R-3m Bi2Te2Se(0001) on Pnma Sb2S3(100) was studied in r2SCAN+rVV10, where its work of separation per unit area equals 0.22 J m-2, its minimum interfacial distance equals 3.57 angstrom and its potential step due to the interface dipole equals -0.07 eV. orthorhombic perovskite YScO3 (100) on hexagonal LiO (11-20) was studied in r2SCAN+rVV10, where its work of separation per unit area equals 1.60 J m-2, its minimum interfacial distance equals 1.80 angstrom and its potential step due to the interface dipole equals 0.93 eV. Within r2SCAN+rVV10, Pm-3n Mo3Ga(111) on P63/mmc Ho(0001) is found to have a work of separation per unit area of 3.77 J m-2, a minimum interfacial distance of 2.95 angstrom and a contact potential V_c of 0.69 eV. In the lab, In on BN (hexagonal) shows a work of adhesion of 0.115 J/m² (1273 K, liquid metal, wetting angle). In(101) on BN(110) (zinc blende structure) was studied in r2SCAN+rVV10 (remark: this method failed its lab check), where its interface separation energy equals 0.49 J m-2, its work of adhesion (limited to the metal's work of cohesion) equals 0.49 J m-2 and its wetting angle θ equals 93 deg.